Simulation summary

tetragonal BaMg5Sb4 (I-4m2, tetragonal) was studied in r2SCAN+rVV10, where its magnetic moment equals 0.00 μB per atom.
Within DFT (r2SCAN), NaTmTe2 (R-3m) is found to have a volume of 30.9 Å³ per atom.
Within DFT (PBE), tetragonal Ta2OsIr (I4/mmm, tetragonal) is found to have a formation energy of -0.39 eV per atom.
Within r2SCAN+rVV10, rhombohedral TlBe2F5 (R3, rhombohedral) is found to have a calculated least direct gap of 5.98 eV.
LiSrSi3 (I4mm) was studied in DFT (r2SCAN), where its volume equals 19.2 Å³ per atom.
monoclinic Tl2SnTe2 (Cm, monoclinic) (non-spin-polarized) was studied in r2SCAN+rVV10, where its density equals 7.86 g/cm³ and its cohesive energy equals 2.93 eV/atom.
Within DFT (PBE), Li2RhF6 (P42/mnm) is found to have a formation energy of -2.20 eV per atom.
Within diffusion Monte Carlo on cohesion (with LDA's fixed nodes), monoclinic MgBe5P4 (P2_1/c, monoclinic) is found to have a cohesive energy by diffusion Monte Carlo of 3.59 eV per atom.
Within DFT (r2SCAN), monoclinic CaNb2O4 (Pc, monoclinic) is found to have a formation energy of -2.90 eV per atom.
Within r2SCANh, rhombohedral Lu2CdSnO6 (R3, rhombohedral) is found to have a volume of 13.1 Å³ per atom.
Within DFT (r2SCAN), KLiSi2O5 (Cm) is found to have a magnetic moment of 0.00 μB per atom.
Ni3Hg2S2 (R-3m) was studied in DFT (r2SCAN), where its magnetic moment equals 0.00 μB per atom.
Sr4MnO5 (R-3m) was studied in r2SCAN+U, where its calculated band gap equals 2.84 eV.
tetragonal RbInH2 (I4/m, tetragonal) was studied in hybrid DFT (HSE06), where its calculated least direct gap equals 2.02 eV.
rhombohedral CeYS2 (R-3m, rhombohedral) was studied in DFT (PBE), where its largest atomic moment equals 0.78 μB, its magnetisation equals 0.00 T, its size of the spin polarisation at Fermi level equals 0.0 % and its lead of parallel spins over the best other order equals -3 meV per magnetic atom.
orthorhombic Sr3PbH2 (Cmcm, orthorhombic) was studied in r2SCANh, where its volume equals 27.5 Å³ per atom.